Rb2PtSe2 in Immm (+3.6% biaxial strain in the (100) plane, other dimensions held) was studied in HSE, where its calculated smallest direct gap equals 2.580 eV, its energy relative to the unstrained cell equals 12.76 meV/atom and its mean in-plane stress, positive in tension equals 1.776 GPa.
ordered In0.4Ga0.6P in #119 (on the lattice of In2Ga3As5) was studied in HSE, where its calculated smallest direct gap equals 1.169 eV. Experiment gives In0.4Ga0.6P (alloy, F-43m) an optical gap of 1.85 eV (approximate, 3.5-4 nm film made by ion implantation on GaP(111), optical absorption).